Calculated properties

Calculations on Bi2 S6 Sr5 Te2(0001) (P-3m1) (Te-terminated, with Bi beneath, from the bulk band edges) with HSE06 yield an ionization potential of 5.57 eV. With HSE06, we obtain for a (10-11) slab of akimotoite (MgSiO3) (O-terminated, with Si beneath, from the bulk band edges) an ionization potential of 9.82 eV. Calculations on a (001) slab of AgMgNiF6 (silver magnesium nickel fluoride) (C2/c) (Ag-terminated, with 3 F beneath, from the bulk band edges) with r2SCAN+U yield an ionization potential of 6.41 eV. Calculations on O8 Pd1 S2(110) (C2/m) (O-terminated, with O and S beneath, from the bulk band edges) with HSE06 yield an ionization potential of 9.84 eV. With HSE06, we obtain for Al1 Cu1 Se1 Te1(11-1) (Cc) (Se-terminated, with Al beneath, from the bulk band edges) an ionization potential of 5.61 eV. Calculations on a (132) slab of Cd4BeSe5 (cadmium beryllium selenide) (I-4) (Se-terminated, with Cd4BeSe3 beneath, from the bulk band edges) with HSE06 yield an ionization potential of 6.31 eV. With r²SCAN, we obtain for a (100) slab of CaSc2S4 (calcium scandium sulfide) (Pnma) (Ca-terminated, with S beneath, from the bulk band edges) an ionization potential of 5.11 eV. Calculations on Ge1 In2 Te1(001) (I-42d) (terminated by a half layer of In, with GeTe beneath, from the bulk band edges) with HSE06 yield an ionization potential of 4.66 eV. With HSE06, we obtain for ordered AgIn0.5Ga0.5S2(101) (I-4) (Ag-terminated, with S and Ag beneath, from the bulk band edges) an ionization potential of 6.24 eV. With HSE06, we obtain for Co1 P3 Si3(001) (P2_1) (P-terminated, with SiP beneath, from the bulk band edges) an ionization potential of 5.97 eV. Calculations on a (11-20) slab of La3AlVS7 (lanthanum aluminum vanadium sulfide) (P6_3) (La-terminated, with LaS2 beneath, from the bulk band edges) with HSE06 yield an ionization potential of 3.86 eV. Calculations on a (100) slab of Nb2VO6 (niobium vanadium oxide) (P4_2/mnm) (terminated by 3 O, with Nb2V beneath, from the bulk band edges) with HSE06 yield an ionization potential of 6.12 eV. With HSE06, we obtain for skutterudite Rh2Ge3Se3(11-20) (Se-terminated, with Ge2Se2 beneath, from the bulk band edges) an ionization potential of 4.89 eV. With HSE06, we obtain for the (11-20) surface of Cd4SeS3 (R3m) (ending in Cd4SeS3 over Cd4SeS3, from the bulk band edges) an ionization potential of 6.33 eV. With r2SCAN+rVV10, we obtain for a (31-2) slab of BiS2 (bismuth sulfide) (C2/m) (S-terminated, with S and S beneath, from the bulk band edges) an ionization potential of 5.27 eV. Calculations on Ca2Fe(PO4)2·4H2O(011) (P-1) (CaH-terminated, with 2 O beneath, from the bulk band edges) with HSE06 yield an ionization potential of 3.96 eV.